Simulation summary

compound  space group  method  remark  heat of formation [eV/atom]
Co4AgCu3  I4/mmm  optB86b-vdW  doubtful: it includes the strain energy of another functional's geometry  0.28
W2MoReS8  Imm2  optB88-vdW  -  -0.91
hexagonal S4Se4TaW3  P-6m2  DFT-PBE  doubtful: it includes the strain energy of another functional's geometry  -0.72
Y4AlN5  R-3m  DFT-PBE  doubtful: it includes the strain energy of another functional's geometry  -1.48
orthorhombic ordered Nb0.25Ta0.75Al  Pmmm  DFT-PBE  -  -0.25
Sr2TiSnO6  Amm2  DFT-PBEsol  -  -2.76
tetragonal EuPd2Sn2 intermetallic  P4/nmm  DFT-PBEsol  -  -0.77
hexagonal ordered Hg0.5Zn0.5Te  P6_3mc  DFT-PBE  -  -0.29
InGaS2  Pmn21  DFT-PBEsol  -  -0.57
rhombohedral WAg intermetallic  R-3m  SCAN  doubtful: it includes the strain energy of another functional's geometry  0.68
orthorhombic copper indium aluminum oxide Cu2InAlO4  Imm2  DFT (LDA)  doubtful: it includes the strain energy of another functional's geometry  -1.75
orthorhombic ordered SnS0.5Se0.5  Pmm2  MS2  doubtful: it includes the strain energy of another functional's geometry  -0.38
rhombohedral magnesium platinum arsenide MgPtAs2  R3m  PW91  -  -0.05
orthorhombic Hg6SeTe5  Cmmm  DFT-r2SCAN  -  -0.05
monoclinic scandium bismuth iron oxide ScBiFe2O6  C2/m  DFT-r2SCAN  doubtful: it includes the strain energy of another functional's geometry  -1.65
orthorhombic NiGe  Pnma  PW91  -  -0.31
trigonal C3Ge3Si4Sn2  P3m1  DFT (LDA)  doubtful: it includes the strain energy of another functional's geometry  0.44
tetragonal cesium sodium nickel fluoride CsNaNiF4  I4mm  vdW-DF-cx  doubtful: it includes the strain energy of another functional's geometry  -2.39
orthorhombic sodium nickel oxide Na2NiO2  Cmc2_1  DFT-PBE  -  -1.20
Sc5InN6  P2/m  MACE-MPA-0 (machine-learned potential)  -  -1.59
orthorhombic Mg2PbSeTe2  Imm2  DFT-PBEsol  -  -0.65
Au2PdInSn4  P2/m  DFT-r2SCAN  -  -0.17
orthorhombic BFe4MoSi  Cmc2_1  DFT-PBE  -  -0.25
monoclinic AsIn10P8Sb  Pm  PBE+D3  doubtful: it includes the strain energy of another functional's geometry  -0.21